DFT results

Compound; Symmetry; Case; Method; Calculated band-gap energy [eV]
hexagonal Ni2In; P63/mmc; at 4 GPa; PBEsol; 0.00